Computed values

Calculations on a neutral cesium vacancy (VCs) in vacancy-ordered double perovskite PdCs₂I₆ (36-atom cell, from the pure elements) with r2SCAN (remark: doubtful: it includes the strain energy of another functional's geometry) yield a defect formation energy of 4.45 eV.
Calculations on Al₃In₃P₃Sb₂As (space group Pmm2, no. 25) with PBE yield an average distance between Sb and its 4 nearest neighbours of 2.750 Å.
Calculations on a germanium dopant on an aluminum site (GeAl) (next to 1 As and 3 Sb) in Al₃Sb₂As (space group P3m1, no. 156) (1 in 12) with r2SCAN+rVV10 (remark: doubtful: the moment doesn't fit the electron count, so bands are partly filled on this k-mesh) yield a M_tot per cell of 0.655 μ_B and a largest single-site spin moment (m_max) of 0.086 μ_B.
With revPBE, we obtain for MoW₂Nb (space group Pmmm, no. 47) a density of electronic states g(E) within roughly 0.4 eV on either side of the Fermi level of 0.452 states/eV per atom.